At the MACE-MPA-0 (machine-learned potential) level, ScPb2TaO6 in Amm2, #38 (+1% [001] uniaxial strain, lateral dimensions fixed) shows a wavenumber of the lowest-lying optical phonon at the Brillouin zone centre (negative if imaginary) of 40.46 cm-1.